Computed values

| Formula | Case | Method | Remark | Reactant adsorption energy (negative if bound) [eV] | ΔE$_{rxn}$ with reactants and products at infinite separation [eV] | Relative energy of the adsorbed product state (separated reactants = 0) [eV] | Energy required to desorb the volatile reaction product [eV] |
|---|---|---|---|---|---|---|---|
| low-cristobalite SiO$_{2}$(101) carrying 4.9 single silanol (≡Si–OH) sites per nm² | etch step (*CH2)SiF3 + H2O(g) → *CH3 + SiF3(OH)(g) (H2O breaking the last Si-C back bond), 1.63 nm² surface cell | HSE06-D3(BJ)//r2SCAN+rVV10 with a ωB97M-V cluster correction | not checked against measurements | -0.57 | -0.63 | -1.31 | 0.69 |